{"compound": "CmFe₂", "space_group": "Fd3̄m", "method": "DFT (r2SCAN)", "ΔEf [eV atom⁻¹]": 0.04}
{"compound": "Na3Os5Pb2", "space_group": "P21/c", "method": "DFT (r2SCAN)", "ΔEf [eV atom⁻¹]": -0.03}
{"compound": "Ti₅O₇", "space_group": "C2/m", "method": "DFT (r2SCAN)", "magnetic moment [μ_B/atom]": 0.00}
{"compound": "double perovskite Ca₂ScOsO₆", "method": "hybrid DFT (HSE06)", "calculated minimum direct band gap [eV]": 2.39}
{"compound": "ScV₂Ge", "space_group": "Cmcm", "method": "DFT (r2SCAN)", "ΔEf [eV atom⁻¹]": -0.49}
{"compound": "Y₂Mn₂O₅", "space_group": "I4/mmm", "method": "r2SCAN+U", "calculated minimum direct band gap [eV]": 1.99}
{"compound": "MnFeB₂", "space_group": "Amm2", "system": "double counting: fixed, bands: pbesol, kelvin: 600", "method": "PBEsol+DMFT at 600 K with a fixed double counting", "relative DMFT spectral weight of the magnetic ions at the poorer gap edge (taken as 0 for no gap or a gap set by a wide band) [%]": 0.00}
{"compound": "BaSrIn₄", "space_group": "P6̄m2", "method": "DFT (r2SCAN)", "cell volume per atom [Å3/atom]": 31.5}